HSE06 predicts that hexagonal InAlS3 (P6_1) has a computed lowest direct bandgap of 2.86 eV, a density ρ of 3.14 g/cm3 and an energy above the convex hull of competing phases of 30 meV atom⁻¹.
r2SCAN predicts that Cu2ReCl6 (C2/c) has a formation energy per atom of -0.75 eV per atom.
r2SCAN+U+rVV10 predicts that triclinic Ti7F27 (P1) (remark: the magnetic order is undecided) has a net spin moment of 0.03 μB per atom.
r2SCAN+rVV10 gives SrBi2Se4 (R-3m) a formation energy per atom of -0.96 eV per atom.
PBEsol gives Li2Cu12Ni2Te15 (Pm) a volume per atom of 21.9 A^3/atom.
HSE06 gives triclinic Zn5Al4S11 (P1) a computed lowest direct bandgap of 3.85 eV.
r2SCAN+rVV10 predicts that cubic Sr2In2S3 (I2_13) has a volume per atom of 26.7 A^3/atom.
r2SCAN gives monoclinic Pd5Bi (C2/m) a weighted surface energy γ̄ (Wulff shape) of 1.21 J/m^2, a particle flatness (Wulff model) of 1.02, an elongation ratio of the Wulff shape of 1.02, a sphericity Ψ of the equilibrium particle shape of 0.93 and a formation energy of a 5 nm nanoparticle of -0.035 eV per atom.
r2SCAN predicts that a (0001) slab of rhombohedral ZnAl4 (R-3m) (alternate slab termination) has a surface energy σ of 0.95 J/m^2.
r2SCAN gives orthorhombic Mn6B5C (Amm2) a density ρ of 6.57 g/cm3, an energy above the convex hull of competing phases of 74 meV atom⁻¹, a cohesive energy of 5.15 eV per atom and a density of states at the Fermi level of 0.30 per eV per atom.
r2SCAN, against HSE06's band edges predicts that a H interstitial (H_i) in trigonal Be4Si3BC3N (P3m1) has a depth of the donor charge transition level from the CBM of 0.74 eV, an acceptor level above the VBM of 0.30 eV, a deepest defect level measured from the nearest band edge of 0.30 eV and a defect formation energy of interstitial hydrogen in the +1 charge state for EF at the top of the valence band of 2.24 eV.
r2SCAN0 gives Ba26YPO26 (Fm-3m) a net spin moment of 0.00 μB per atom.